- Sn<sub>2</sub>Al<sub>2</sub>Ba<sub>3</sub> in Immm, #71, (100) surface, 11.4 Å thick film: r²SCAN work function Φ 3.11 eV
- GeCr<sub>2</sub>VSe<sub>6</sub> in R3, #146, neutral H in an interstitial position, 40-site supercell: r²SCAN maximum change in position of a host atom 0.218 Å